Simulation summary

Task: estimate the DFT-HSE06 result for Sr2CuF8 [C2/m].
Answer: strong optical absorption onset E_onset at 10 μm⁻¹ 1.950 eV, reflectance at 589 nm 16.84 %, index of refraction at 589 nm 2.059, absorption index k at 589 nm 0.739, index of refraction at 193 nm 1.030 and absorption index k at 193 nm 0.007